First-principles data

Compound; System; Theory; Remark; Result
low-quartz SiO2 (0001) surface covered with geminal silanols at 9.7 OH groups per nm²; etch step (*O)2SiF2 + H2O(g) + H2O(g) → (*O)SiF2(OH) + *OH + H2O(g) (H2O breaking the Si-O back bond, with a second H2O as the proton's relay), in-plane cell area of 1.44 nm²; r²SCAN+rVV10; not checked against measurements; "energy of co-adsorption of both molecules prior to reaction (exothermic negative) -1.28 eV; ΔE (separated reactants → separated products) -0.07 eV; reaction energy E_rxn (separated reactants to separated products, best of the sites sampled) -0.47 eV; ΔE (separated reactants → adsorbed products) -0.73 eV"
β-Si3N4(0001) terminated with 6.0 OH/nm² and 6.0 NH/nm²; etch step (*N)2(*NH)SiF + HF(g) + H2O(g) → (*N)(*NH)SiF2 + *NH + H2O(g) (HF breaking the Si-N back bond (to *N), with H2O as the proton's relay), cell area 1.50 nm²; rev-vdW-DF2//r²SCAN+rVV10; "not checked against measurements; the surface is metastable, as it has a lower form"; "E_ads of both molecules together before reaction (negative if bound) -1.08 eV; ΔE_rxn (separated reactants → separated products) 0.08 eV; reaction energy ΔE = E(separated products) − E(separated reactants), best site found -0.16 eV; ΔE_rxn (separated reactants → adsorbed products, before desorption) -0.40 eV"
Si(100)-(2×1), with one H on each dimer atom; "etch step (*Si)2(*SiH)SiF + HF(g) + H2O(g) → (*Si)2SiF2 + *SiH2 + H2O(g) (HF breaking the Si-Si dimer bond, with H2O as the proton's relay; doped with P; P in place of a subsurface Si, two bonds from the site), 1.18 nm² cell"; RPBE//r²SCAN+rVV10; "not checked against measurements; a state is metallic, and so sensitive to the k-mesh"; energy of co-adsorption of both molecules prior to reaction (exothermic negative) -0.30 eV